{"compound": "α-cristobalite-type SiO2(101) with a surface NH2 concentration of 4.9 × 10¹⁸ m⁻²", "system": "N atom (in C9H24HfN3; bonded to 2 C and Hf; one of 2 alike) of the adsorbed product of the step N-H* + Hf(NEtMe)4 → N-Hf(NEtMe)3* + HNEtMe, areal coverage of 0.61 per square nanometer", "method": "r²SCAN on r²SCAN+rVV10 geometries", "remark": "one of several forms of this termination; the surface is metastable, as it has a lower form; the product may have lower forms", "Bader charge of N (ground state) [e]": -1.28, "Bader charge of N (with the core hole, counting its charge) [e]": -1.20, "adsorbate's gain of Bader electrons with the core hole (which overstates the charge transfer)": 0.12, "range of the initial-state N 1s shifts over the like atoms (highest less lowest) [eV]": 0.06}
{"compound": "beta-silicon nitride", "system": "B_Si-C_N pair, charge state +2, at the N site with 3 Si neighbors at 1.73 Å", "method": "r2SCAN meta-GGA", "Bader charge of N (one atom 3.7 Å from the defect's centre) [e]": -2.30, "Bader charge of N (one atom 3.8 Å from the defect's centre) [e]": -2.25, "Bader charge of N (one atom 4.2 Å from the defect's centre) [e]": -2.29}
{"compound": "bare Mo(110)", "system": "N atom (bonded to 2 C and Si, and to Mo of the surface) of intact adsorbed SiH3(NiPr2), coverage 0.89 per nm²", "method": "r²SCAN on r²SCAN+rVV10 geometries", "remark": "at best metastable, as a reacted form is lower", "Bader charge of N (ground state) [e]": -1.39, "Bader charge of N (with the core hole, counting its charge) [e]": -1.27, "adsorbate's gain of Bader electrons with the core hole (which overstates the charge transfer)": 0.63}
{"compound": "m-hafnia", "system": "N_i-N_i pair, charge -2, on the O site with 3 Hf at 2.04 to 2.14 Å, atom: N with 1 N at 1.24 Å and 3 Hf at 2.19 to 2.60 Å, part of the defect", "method": "r2SCAN meta-GGA", "Bader charge of N (ground state) [e]": -0.55}
{"compound": "Si(100)-(2×1) with every dimer capped by one NH2 and one H, the NH2 groups aligned on one side of the row", "system": "surface N atom (bonded to 2 H and Si, and to Zr of the adsorbate; 0.1 Å above the adsorbate-free surface's top heavy atom; one of 2 alike) beside intact adsorbed ZrCl4, areal coverage of 0.85 per square nanometer", "method": "r²SCAN on r²SCAN+rVV10 geometries", "Bader charge of N (ground state) [e]": -1.61, "Bader charge of N (with the core hole, counting its charge) [e]": -1.51}
{"compound": "Ru(0001), with a full layer of H in fcc hollows", "system": "N atom (in C11H24HfN3, which has no bond to the surface; bonded to 2 C and Hf; one of 2 alike) of reacted HfCp(NMe2)3 (turned into C11H24HfN3 (with H from the slab, with no bond to the surface)), coverage 0.99 per nm²", "method": "r²SCAN on r²SCAN+rVV10 geometries", "remark": "other products may be lower; the hole is probably overscreened in this small cell; a charge-transfer final state, so the main line may lie higher", "Bader charge of N (with the core hole, counting its charge) [e]": -1.19, "adsorbate's gain of Bader electrons with the core hole (which overstates the charge transfer)": 0.58}
{"compound": "ZnO", "space_group": "P63mc", "system": "N on O's site at the prismatic stacking fault on (11-20), with a shift of 1/2[1-101], charge -1", "method": "r2SCAN meta-GGA", "Bader charge of N (on the site nearest the fault plane) [e]": -1.52, "distance from N to its nearest atom (on the site nearest the fault plane) [Å]": 1.886, "Bader charge of N (far from the fault) [e]": -1.53, "distance from N to its nearest atom (far from the fault) [Å]": 1.907}
{"compound": "AlN", "space_group": "P63mc", "system": "cleavage through a sheet of interstitial N in the (10-10) plane, wurtzite structure, 1.62 N per nm² or 1 per 4 primitive cells of the plane, neutral cell, cut between atomic planes 1.79 Å apart, with Al and N outermost on both sides, with N on the relaxed surface after cleaving", "method": "r2SCAN meta-GGA", "Bader charge of N [e]": -0.76, "shortest N-N distance [Å]": 1.474, "height of N above the outermost host atom [Å]": 1.30, "magnetic moment of N [μB]": 0.60}
{"compound": "wurtzite GaN", "space_group": "P63mc", "system": "P on N's site next to interstitial H, charge -1", "method": "r2SCAN meta-GGA", "Bader charge of N (mean over 3 atoms 3.7 Å from the defect's centre) [e]": -1.60, "Bader charge of Ga (one atom 4.4 Å from the defect's centre) [e]": 1.61}
{"compound": "monoclinic ZrO2(010) slab contacted on both sides by TiN(001)", "system": "N atom (bonded to 5 Ti at 2.06 to 2.15 Å; in the electrode's outer plane) in a stack", "method": "r2SCAN meta-GGA", "remark": "one small model of the interface; the stack has a lower, rebuilt form; the stack's own moments are left out", "Bader charge of N (ground state) [e]": -1.71}
{"compound": "sapphire (aluminum oxide)", "system": "N_O defect, charge +3, atom: N with 2 O at 1.49 to 1.51 Å and 3 Al at 2.09 to 2.27 Å, part of the defect", "method": "r2SCAN meta-GGA", "Bader charge of N (ground state) [e]": -0.45}
{"compound": "additional N atom in a-Ta2N", "system": "in one cell, at the most stable site, with nearby atoms Ta 2.10, Ta 2.11, Ta 2.15, Ta 2.17, Ta 2.20, Ta 2.22 Å away", "method": "r2SCAN meta-GGA", "remark": "a learned potential made the glass", "Bader charge of N [e]": -1.76, "rough partial volume of N [Å³]": 2.7, "largest displacement of a host atom (one of Ta) [Å]": 0.32}
{"compound": "BN (boron nitride)", "space_group": "F-43m", "system": "Ti_B defect, charge +1, atom: N with 4 B at 1.57 Å, 3.0 Å from the defect", "method": "r2SCAN meta-GGA", "Bader charge of N (ground state) [e]": -2.19, "change in the Bader charge of N (from the perfect crystal) [e]": 0.00}
{"compound": "bare TiN(100) surface", "system": "N atom (bonded to 2 C and Zr) of intact adsorbed Zr(NMe2)4, areal coverage of 0.86 per square nanometer", "method": "r²SCAN on r²SCAN+rVV10 geometries", "Bader charge of N (ground state) [e]": -1.27}